DFT results

Calculations on SnIn3Cu4 [Pmm2] (uniaxial strain ∥ [001]: -2.4%) with r²SCAN yield a lattice constant a of 3.526 Å, a lattice constant b of 4.166 Å, a lattice constant c of 9.573 Å, a density of 8.470 g/cm³, a mean distance to the nearest neighbour of 2.595 Å and a shortest distance from Sn to its first shell of neighbours of 2.668 Å.